DFT results

PBEsol on r2SCAN geometries gives K diffusion by exchange with a vacancy in diniobium nitride [P-31m] (substitutional on the Nb site, paired with V_Nb) (remark: not checked against measurements) a solute–vacancy binding energy (positive = attractive) of 1.59 eV.